Calculated properties

We ran DFT-LDA on Y3C2 [R-3m, No. 166] (on the lattice of Y3O2) and found that its DOS near E_F (about ±0.2 eV) is 0.556 states/eV per atom. We ran v2-sregTM on SrMoF6 [C2/m, No. 12] and found that its DOS near E_F (about ±0.2 eV) is 0.696 states/eV per atom, its spin polarisation near the Fermi level is 100 % and its maximum atom-resolved spin moment is 1.693 Bohr magnetons. We ran vdW-DF-C09 on Y2NBi [P4/nmm, No. 129] (+4.5% shear strain between [100] and [001]) and found that its DOS near E_F (about ±0.2 eV) is 0.110 states/eV per atom. When Zr2S [P63/mmc, No. 194] (at 5 GPa) is calculated with GFN1-xTB (tight binding), the DOS near E_F (about ±0.2 eV) is 3.365 states/eV per atom.